DFT results

Formula	System	Functional	Remark	Quadrupole coupling C_Q of ⁷¹Ga [MHz]	Field-gradient asymmetry η
a-InGaZnO$_{4}$ (cooling rate 3 K/ps)	Ga atom (bonded to 5 O; 3.75 Å from the defect) at an O vacancy (charge 0; the missing O was bonded to 2 Ga and 2 Zn; nearest metals Ga at 1.5 Å, Zn at 1.8 Å, Zn at 1.9 Å, Ga at 2.4 Å and Zn at 3.5 Å)	r²SCAN	such values missed their lab check; a learned potential made the glass; the sign means little, as η is near 1	9.2	0.92